InGaZnO₄ (amorphous, quench rate = 3 K/ps), O atom (of a hydroxyl; neighbours Ga at 1.97 Å (which has 4 O), In at 2.23 Å (5 O), In at 2.58 Å (6 O); H at 0.993 Å; 0.99 Å from the defect) at interstitial H (charge -1; as a hydroxyl; nearest metals Ga at 2.3 Å, Ga at 2.5 Å, In at 2.7 Å, In at 2.9 Å and Ga at 2.9 Å) | LAK on r2SCAN geometries (remark: such values missed their lab check; a learned potential made the glass; it may ionize in a larger cell; metals trap two of the electrons, and in HSE06 such forms are almost never as stable as charge +1; includes a lasting rearrangement of the glass) | C_Q(¹⁷O): 4.50 MHz | quadrupolar asymmetry: 0.83